harmonic transition-state theory on RPBE//rev-vdW-DF2 gives the reaction chain-C6* → CCCC* + C2* on Si-terminated PtSi(011) (axes b < a < c) (chain-C6: a chain of bare carbon atoms) a log10 of the forward rate coefficient in s⁻¹ at 200 °C of -12.1, a log10 of the forward rate coefficient in s⁻¹ at 300 °C of -7.8, a log10 of the forward rate coefficient in s⁻¹ at 400 °C of -4.7 and a log10 of the reverse reaction rate per site in s⁻¹ at unit coverages and 300 °C of 2.6.
r2SCAN+rVV10 gives a Ni atom occupying a Mo lattice site (Ni(Mo)) in rhombohedral MoS₂ a Bader charge of the Ni atom in charge state +1 of 0.58 e and a Bader charge of the Ni atom in charge state 0 of 0.58 e.